Calculated properties

formula & symmetry & functional & result \\
\hline
In$_{4}$MgNi$_{2}$ & R$\bar{3}$m, no. 166 & r²SCAN & mean Bader atomic volume of magnesium 8.6 Å3; mean Bader atomic volume of nickel 18.3 Å3; mean Bader atomic volume of indium 25.0 Å3 \\
F$_{3}$FrH & P2$_{1}$/c, no. 14 & r²SCAN & principal EFG component V$_{zz}$ at the Fr site -3.95 ×10²¹ V/m²; η$_{Q}$(Fr) 0.83; principal EFG component V$_{zz}$ at the H site 1.06 ×10²¹ V/m²; η$_{Q}$(H) 0.06; magnitude of C$_{Q}$(H) 0.073 MHz; highest NQR transition frequency for H 0.056 MHz \\